K3TaS4 (I-43m, cubic) was studied in HSEsol, where its calculated VBM–CBM gap equals 3.4 eV.

Mo2CrSi6 (I4/mmm, tetragonal) was studied in r²SCAN, where its volume equals 13 Å³/atom.

Within GGA-PBE, zirconium monoarsenide (ZrAs) (P6_3/mmc, hexagonal) is found to have a net magnetization of 0.0 Bohr magnetons per atom.

Ba2MnFeO6 (R-3m) was studied in HSE, where its electronic band gap at the HSE06 level equals 2.27 eV.

Within r²SCAN, Ni4ZnIn (Amm2, orthorhombic) is found to have an E_form of -0.1 eV per atom.

Within HSE, SrMgHgSn (F-43m, cubic) is found to have a calculated VBM–CBM gap of 0.2 eV.

Rb2CoF6 (Fm-3m, cubic) was studied in r2SCAN+U, where its density equals 3.82 g cm⁻³ and its energy relative to competing phases equals -69 meV atom⁻¹.

Ba2HfSnO6 (I4/mmm) was studied in HSE, where its calculated E_g^dir equals 5.53 eV.

Within r2SCAN+rVV10, CuZrNb2S6 (P6_3/mcm, hexagonal) (no spin) is found to have an E_form of -1.2 eV per atom.

cubic CsGeCl3 (Pm-3m) was studied in r²SCAN, where its electronic contribution to the dielectric constant from r2SCAN equals 5.88.

Within r²SCAN, Co2Ni3Zn5 (Cmmm, orthorhombic) is found to have a density of 8.74 g cm⁻³, an energy relative to competing phases of 43 meV atom⁻¹, a cohesive energy of 3.22 eV per atom and an electronic density of states at the Fermi level N(E_F) of 0.28 per eV per atom.

Within GGA-PBE, Pr3Mg3Cu2Ag (P-62m, hexagonal) is found to have a volume of 24 Å³/atom.